Simulation summary

1. cubic barium zirconate: GW (G0W0@PBEsol) computed minimum vertical band gap 4.914 eV [experimental value: smallest direct gap = 5.3 eV (cubic perovskite, Gamma-Gamma)]
2. Cu3Ge (copper germanide) (P-6m2), +1.5% (0001) biaxial strain: LAK mean density of states in a window of roughly ±0.2 eV centred on E_F 0.268 states/eV per atom, average electron speed at the Fermi level 10.11 10⁵ m/s
3. ScTaAg2Ga2 (Pmc21): MACE-MPA-0 (machine-learned potential) heat of formation -0.17 eV/atom
4. ordered ZnS0.5Te0.5 (P3m1): HSE06 computed band gap E_g 1.32 eV [experimental value: ZnS0.5Te0.5 (alloy): band gap = 2.36 eV]
5. ordered AlP0.4As0.6 (R3m): PBE frequency of the lowest Γ-point optical mode (negative values denote imaginary frequencies) 54.98 cm-1
6. FePTe3, 2D form, in-plane uniaxial ε = +2%, ⊥ shortest lattice translation: PBEsol ionization potential 4.75 eV
7. ordered Sn0.5Ge0.5O (Cmc21): LDA heat of formation -1.22 eV/atom
8. PbMg2SeTe2 (Imm2), uniaxially strained by +1% along [010]: r²SCAN volume 35.4 Å3/atom